First-principles data

compound, space group, functional, ΔEf [eV atom⁻¹]
Au2SnTe4Zn, I-42m, PET-OMat-S (machine-learned potential), -0.19